AlBN2 [P-4m2, #115], biaxially strained by +3% in the (110) plane | GLLB-SC | harmonic average of the effective mass of holes over crystal directions: 0.940 m₀
Pb2H2Cl4 [P2_1/c, #14] | rVV10 | harmonic average of the effective mass of holes over crystal directions: 1.209 m₀ | Hill shear modulus: 5.75 GPa | E_VRH: 15.19 GPa | Poisson's ratio (Hill): 0.321